DFT (r2SCAN) run on HfNb (space group P21/m, no. 11) finished: mean density of states in a window of roughly ±0.2 eV centred on EF = 1.275 states/eV per atom, ⟨vF⟩ = 2.953 10⁵ m/s, Drude plasma energy ħω_p averaged over directions = 4.787 eV, directionally averaged resistivity–mean free path product = 8.381 10⁻¹⁶ Ω m²
DFT (LDA) run on Cu3Si (space group Cmmm) finished: mean density of states in a window of roughly ±0.2 eV centred on EF = 0.259 states/eV per atom, ⟨vF⟩ = 9.465 10⁵ m/s
r²SCAN+SOC run on TiVB4 (space group P6/mmm) finished: mean density of states in a window of roughly ±0.2 eV centred on EF = 0.307 states/eV per atom
TPSS run on Ba2LaZrO6 (space group C2/m, no. 12), -2.4% uniaxial strain along [010], other dimensions held finished: mean density of states in a window of roughly ±0.2 eV centred on EF = 0.989 states/eV per atom
DFT (LDA) run on Ba3ZnO (space group Pm-3m) finished: mean density of states in a window of roughly ±0.2 eV centred on EF = 1.035 states/eV per atom
PBEsol+SOC run on MnOsAl (space group P4/nmm, no. 129), +2% uniaxial strain along [100], other dimensions held finished: mean density of states in a window of roughly ±0.2 eV centred on EF = 0.917 states/eV per atom
DFT (PBEsol) run on MgTlO6Br (space group P312, no. 149), on the lattice of MgTlO6I finished: mean density of states in a window of roughly ±0.2 eV centred on EF = 0.518 states/eV per atom
DFT (PBEsol) run on Pd2MgCu3 (space group P4/mmm, no. 123), on the lattice of Pd2AgCu3 finished: mean density of states in a window of roughly ±0.2 eV centred on EF = 0.338 states/eV per atom
optB88-vdW run on Au2InSi3 (space group P-4m2, no. 115) finished: mean density of states in a window of roughly ±0.2 eV centred on EF = 0.380 states/eV per atom
GFN1-xTB (tight binding) run on TiPt2Se6 (space group P-3m1, no. 164), at 8 GPa finished: mean density of states in a window of roughly ±0.2 eV centred on EF = 1.209 states/eV per atom
SCAN run on FeCoNi2 (space group P4/mmm, no. 123) finished: mean density of states in a window of roughly ±0.2 eV centred on EF = 0.519 states/eV per atom, ⟨vF⟩ = 4.469 10⁵ m/s, spin polarization near EF = -46.12 %, maximum local spin moment = 2.997 Bohr magnetons
DFT (PBEsol) run on HfAsP (space group P4/nmm) finished: mean density of states in a window of roughly ±0.2 eV centred on EF = 0.349 states/eV per atom, polycrystalline shear modulus in the Voigt-Reuss-Hill approximation = 58.36 GPa, Hill-averaged Young's modulus = 152.6 GPa, stiffness matrix element C11 = 200.3 GPa, stiffness matrix element C12 = 101.5 GPa, stiffness matrix element C13 = 79.36 GPa
r²SCAN+SOC run on SrMgRh2Ge2 (space group P-3m1, no. 164) finished: mean density of states in a window of roughly ±0.2 eV centred on EF = 0.524 states/eV per atom
optB88-vdW run on InGaB2As3Sb (space group Cm, no. 8) finished: mean density of states in a window of roughly ±0.2 eV centred on EF = 0.055 states/eV per atom
hybrid DFT (HSE06) run on VCu3 (space group Pm-3m, no. 221) finished: mean density of states in a window of roughly ±0.2 eV centred on EF = 0.266 states/eV per atom, spin polarization near EF = -24.39 %, maximum local spin moment = 2.766 Bohr magnetons
OFR2 run on TaIrRhZn (space group I-4m2), -0.75% uniaxial strain along [001] finished: mean density of states in a window of roughly ±0.2 eV centred on EF = 0.283 states/eV per atom, ⟨vF⟩ = 7.131 10⁵ m/s, E_strain = 0.348 meV per atom, σ_uniaxial (tensile > 0) = -1.321 GPa
DFT (r2SCAN) run on Ba2SnBiO6 (space group Fm-3m, no. 225) finished: mean density of states in a window of roughly ±0.2 eV centred on EF = 0.110 states/eV per atom
DFT (r2SCAN) run on Heusler ScPd2In (space group Fm-3m) finished: mean density of states in a window of roughly ±0.2 eV centred on EF = 0.472 states/eV per atom, ⟨vF⟩ = 6.848 10⁵ m/s, Drude plasma energy ħω_p averaged over directions = 5.893 eV, directionally averaged resistivity–mean free path product = 10.02 10⁻¹⁶ Ω m²
DFT (r2SCAN) run on SrCaAu2Zn (space group Imm2, no. 44), +2% uniaxial strain along [001] finished: mean density of states in a window of roughly ±0.2 eV centred on EF = 0.429 states/eV per atom, E_strain = 1.900 meV per atom, σ_uniaxial (tensile > 0) = 1.208 GPa
hybrid DFT (HSE06) run on LaAu2ZnAl (space group I-4m2, no. 119) finished: mean density of states in a window of roughly ±0.2 eV centred on EF = 0.579 states/eV per atom
DFT (PBEsol) run on YW2B6 (space group P6/mmm, no. 191) finished: mean density of states in a window of roughly ±0.2 eV centred on EF = 0.426 states/eV per atom, polycrystalline shear modulus in the Voigt-Reuss-Hill approximation = 161.1 GPa, Hill-averaged Young's modulus = 404.6 GPa, stiffness matrix element C11 = 541.1 GPa, stiffness matrix element C12 = 108.2 GPa, stiffness matrix element C13 = 220.7 GPa
DFT (PBEsol) run on Ba (space group Im-3m, no. 229), +3% biaxial strain in the (001) plane finished: mean density of states in a window of roughly ±0.2 eV centred on EF = 1.295 states/eV per atom, ⟨vF⟩ = 3.684 10⁵ m/s, Drude plasma energy ħω_p averaged over directions = 2.886 eV, unscreened plasma energy in the basal plane = 2.911 eV, ωp ∥ c = 2.837 eV, directionally averaged resistivity–mean free path product = 24.20 10⁻¹⁶ Ω m²
PBEsol+SOC run on Be5Zr (space group P6/mmm) finished: mean density of states in a window of roughly ±0.2 eV centred on EF = 0.286 states/eV per atom
OFR2 run on LiMgPtSn (space group F-43m, no. 216) finished: mean density of states in a window of roughly ±0.2 eV centred on EF = 0.270 states/eV per atom, ⟨vF⟩ = 9.699 10⁵ m/s
hybrid DFT (HSE06) run on TaNb2N3 (space group Amm2, no. 38) finished: mean density of states in a window of roughly ±0.2 eV centred on EF = 0.026 states/eV per atom
DFT (LDA) run on Ba2PdCu (space group Amm2, no. 38) finished: mean density of states in a window of roughly ±0.2 eV centred on EF = 0.665 states/eV per atom, ⟨vF⟩ = 4.195 10⁵ m/s
DFT (r2SCAN) run on MoSiN2 (space group P3m1, no. 156) finished: mean density of states in a window of roughly ±0.2 eV centred on EF = 0.143 states/eV per atom
DFT (PBEsol) run on Zn2SbTe (space group Amm2, no. 38) finished: mean density of states in a window of roughly ±0.2 eV centred on EF = 0.328 states/eV per atom, ⟨vF⟩ = 8.145 10⁵ m/s, polycrystalline shear modulus in the Voigt-Reuss-Hill approximation = 29.33 GPa, Hill-averaged Young's modulus = 73.33 GPa, Drude plasma energy ħω_p averaged over directions = 5.441 eV, directionally averaged resistivity–mean free path product = 15.39 10⁻¹⁶ Ω m²
DFT (r2SCAN) run on TiPd2Zn (space group P4/mmm, no. 123) finished: mean density of states in a window of roughly ±0.2 eV centred on EF = 0.822 states/eV per atom, ⟨vF⟩ = 2.966 10⁵ m/s, Drude plasma energy ħω_p averaged over directions = 3.970 eV, unscreened plasma energy in the basal plane = 4.431 eV, ωp ∥ c = 2.831 eV, directionally averaged resistivity–mean free path product = 10.97 10⁻¹⁶ Ω m²
SOGGA run on ordered Sn0.2Ge0.8 (space group Imma, no. 74), +1.2% biaxial strain in the (100) plane finished: mean density of states in a window of roughly ±0.2 eV centred on EF = 0.075 states/eV per atom
DFT (LDA) run on NbPt2S3Se3 (space group P3m1, no. 156) finished: mean density of states in a window of roughly ±0.2 eV centred on EF = 0.292 states/eV per atom
optB88-vdW run on eta-AuSn4 (space group Ccce), +1.6% uniaxial strain along [100], other dimensions held finished: mean density of states in a window of roughly ±0.2 eV centred on EF = 0.463 states/eV per atom